Computed values

According to HSE06, NaCuMgSe2 in P2/c has a theoretical least direct gap of 3.30 eV and a theoretical band gap with spin-orbit coupling of 3.09 eV.
According to r²SCAN + SOC, Sr2NbWN5 in Cmc21 has a valence spin splitting of 7 meV and a conduction spin splitting of 17 meV.